Computed values

Compound & Space group & System & Theory & Result \\
\hline
Nb-Cr-Ni compound NbCrNi$_{14}$ & P4/mmm & - & r2SCAN & density of states N(E) averaged over approximately E$_F$ ± 0.4 eV 1.102 states/eV per atom; spin polarisation in the vicinity of the Fermi level -41.98 %; max. atomic spin moment m$_s$ 2.589 μ_B \\
SrCu$_3$Ge$_2$ (strontium copper germanide) & C2/m & (110) slab, film 3.9 angstroms in thickness & WC & electron work function 3.15 eV \\
HgC$_4$N$_2$H$_4$Br$_2$(100) & C2/m & film 6.0 angstroms in thickness & MS2 & CBM depth below vacuum 3.71 eV \\
HfNi4Si2 & P42/mnm & Sn substituting for Si, 1 in 8 & HSE06 & substitution energy 1.89 eV \\